First-principles data

According to binary-encounter-Bethe (BEB) theory on G0W0 levels//ωB97X-D3(BJ), gaseous Rh(N2) (name: (dinitrogen)rhodium) (remark: not checked against measurements) has a total ionisation cross section σ_ion for 50 eV electrons of 10.8 Å², a total ionisation cross section σ_ion for 70 eV electrons of 11.3 Å², a total ionisation cross section σ_ion for 100 eV electrons of 11.1 Å², a total ionisation cross section σ_ion for 200 eV electrons of 9.05 Å², a total ionisation cross section σ_ion for 500 eV electrons of 5.48 Å² and a total ionisation cross section σ_ion for 1000 eV electrons of 3.36 Å².